bixbyite In2O3 (space group Ia-3), Mg on In's site next to Sn on In's site, charge +1, spin 1/2, on the In site with 6 O at a mean 2.18 Å and the In site with 6 O at a mean 2.19 Å, about C1 symmetry, nucleus: Mg with 6 O at 2.09 to 2.24 Å, part of the defect, 2.09 Å from the atom with the most spin by PBEsol on HSE06 geometries (remark: the isotropic part lacks core polarization) → isotropic ²⁵Mg hyperfine coupling a 3.07 MHz, axial ²⁵Mg hyperfine coupling b (A∥ = a + 2b) -0.14 MHz
ZrO2 in the antipolar orthorhombic phase, space group Pbca (No. 61), clamped to the polar phase's (011) plane at -1% biaxial strain, in its own lowest orientation by DFT (PBEsol) (remark: not checked against measurements) → shortest edge of the pseudocubic cell 5.026 Å, middle edge of the pseudocubic cell 5.068 Å, longest edge of the pseudocubic cell 5.204 Å
Re atom occupying an Nb site in amorphous NbN, mean over sites by DFT (r2SCAN) (remark: a learned potential made the glass) → Bader charge of Re 0.85 e, Bader volume of Re 15.2 Å³, magnetic moment of Re 0 μB, distance from Re to its nearest atom 2.07 Å
pristine m-HfO2(001), ordered monolayer of the sulfonic acid C10H5F17O3S (R-SO3H → RSO3* + H*, R = 1H,1H,2H,2H-perfluorodecyl, H* on a surface anion), 2.53 molecules per nm², 2 per cell by rev-vdW-DF2 (remark: this kind of calculation missed its lab check; such tilts were far too large; includes a rearrangement of the surface) → mean tilt of the tails from the surface normal 51 degrees
the reaction Ni(dmap)2* → Ni(dmap)* + dmap* on Ni/Si-terminated NiSi(111) precovered with 10.4 O per nm², 1.54 nm² cell, dmap: 1-dimethylamino-2-propoxide by harmonic transition-state theory on r²SCAN+rVV10//rev-vdW-DF2 (remark: the same calculation in rev-vdW-DF2 missed its lab check on clean surfaces' barriers; the surface itself rearranges; the layer rearranges into a lower form than its reference; the layer has a lower arrangement that the search missed; the barrier may be far too high, as the path may not begin at the reactant's lowest pose; counts from the reactant's rearranged layer; the top may be too high, as its layer is in a higher form than the reactant's; may include a further rebuilding of the surface; a lower path may have been missed) → log10 of the backward rate constant in s⁻¹ (300 °C, per site at unit coverages) -30.2
short-circuited TiN(111)/HfO2(001)/TiN(111) capacitor with a polar Pca2_1 film and Ti-terminated electrodes, 8 cation planes thick, rock-salt TiN strained to fit the film, abrupt single-domain model, polarization counted from cubic fluorite, with 1/2 O removed and 1/2 F added for each outermost cation at its top interface by r²SCAN+rVV10 (remark: not checked against measurements; such voltages were far off in lab checks, mostly with the wrong sign) → built-in voltage (top electron barrier minus bottom, at zero displacement field) -0.04 V
solid PbZn(hfac)4, molecular crystal, space group P21/c, 8 formula units per primitive cell, an ordered model of a disordered crystal by rev-vdW-DF2 (remark: the crystal wasn't fully relaxed) → mean Pb-O bond length 2.415 Å, mean Zn-O bond length 2.043 Å, shortest intermolecular O-C contact 2.85 Å, shortest intermolecular F-C contact 2.97 Å, shortest intermolecular F-H contact 2.48 Å, shortest intermolecular Pb-O contact 2.94 Å
transition state of the gas-phase ligand exchange Ir(Me-amd)(CO)2 + Si2H6 → IrH(CO)2 + CH3NC(CH3)N(CH3)SiH2SiH3, singlet path, step 1 of 2; Me-amd: N,N'-dimethylacetamidinate by ωB97X-D3(BJ) → magnitude of the imaginary frequency 170 cm-1, Ir-Si distance (additional bond between the two reactants) 2.77 Å, Ir-Si Mayer bond order (additional bond between the two reactants) 0.23, total Hirshfeld charge on the first reactant's atoms 0.05 e
bilayer of GaSe-type GaInS2 (S-In-Ga-S from the bottom) on SnSe2 sliding from AbC AbbA to AbC BccB stacking, sites lettered from the bottom, anions in capitals, strained to a common lattice by HSE06-D3(BJ) on r²SCAN+rVV10 geometries (remark: not checked against measurements) → change in the electrostatic potential step (vacuum above minus below) -3.8 mV, switchable 2D polarization (half the magnitude of the change in the vertical dipole per area) 0.017 pC/m
the reaction SiH3N(CH3)2* → N(CH3)2* + SiH3* on Si-terminated MnP-type RhSi(011) (axes b < a < c) precovered with 3.8 PF3 per nm², 1.58 nm² cell by harmonic transition-state theory on optB88-vdW//rev-vdW-DF2 (remark: the same calculation in rev-vdW-DF2 missed its lab check on clean surfaces' barriers; the barrier may be far too high, as the path may not begin at the reactant's lowest pose; only an estimate, as no saddle converged; may be too fast, as any rise to the separated fragments isn't counted) → log10 of the reaction probability per collision from the gas (300 °C, if the layer doesn't block it) -2.3
TiSi2O6 (amorphous), reaction Si-O + NH3 → Si-NH2 + H-O of one molecule with one Si-O bond, at one 1.61 Å bond picked for a low product, with the attacked Si bonded to 4 O, and the leaving O to 1 Si and 1 Ti at an angle of 159° to the bond by PBE0-D3(BJ) on r²SCAN+rVV10 geometries (remark: a learned potential made the glass) → computed gap of the cell at Γ (before the molecule comes) 5.79 eV, computed gap of the cell at Γ (with the molecule beside it, before it reacts) 5.70 eV, computed gap of the cell at Γ (in the product) 5.81 eV
gaseous Ir(allyl)(CO)3, name: (allyl)tricarbonyliridium by G0W0@ωB97X-D3(BJ)//ωB97X-D3(BJ) (remark: not checked against measurements) → binding energy of occupied level 13 (counted from the highest, with levels of like energy grouped) 16.6 eV, binding energy of occupied level 14 (counted from the highest, with levels of like energy grouped) 16.8 eV, binding energy of occupied level 15 (counted from the highest, with levels of like energy grouped) 18.9 eV, binding energy of occupied level 16 (counted from the highest, with levels of like energy grouped) 18.9 eV, binding energy of occupied level 17 (counted from the highest, with levels of like energy grouped) 18.9 eV, binding energy of occupied level 18 (counted from the highest, with levels of like energy grouped) 19.3 eV
Si–C bond breaking by F⁻ in aqueous solution for SiF3–CH2Cl, a cluster model of an unexposed or plasma-treated low-k dielectric film, 3 further explicit waters, etchant at 1 mol/L, associative path by DLPNO-CCSD(T)/CBS//B3LYP-D4 plus ωB97M-V/SMD solvation (remark: this method missed its lab check) → Gibbs energy barrier at 25 °C (largest rise from the reactants or any minimum reached first) 122.6 kJ/mol, log10 of the Eyring rate per bond in s⁻¹ (25 °C, 1 mol/L of etchant) -8.7
Ru (space group P63/mmc), Mn-H pair (Mn on Ru's site and interstitial H), 96-site supercell by DFT (r2SCAN) → Mn-H distance (in the most stable configuration found) 1.91 Å
SiH2Cl2* → SiHCl2* + H* step on Si-terminated NiSi2(111) at a PF3 precoverage of 1.7 nm⁻², 1.15 nm² cell by RPBE//rev-vdW-DF2 → energy of the transition state relative to the gas-phase reactant 0.82 eV, energy of the transition state less that on the clean surface, both relative to the gas 0.04 eV
amorphous In-Zn oxide (In:Zn = 1:2), O atom (bonded to 1 In and 2 Zn at 1.88 to 2.07 Å), defect-free, quenched sample 6 by r²SCAN with semicore states (remark: such values missed their lab check; a learned potential made the glass) → quadrupole coupling C_Q of ¹⁷O 3.99 MHz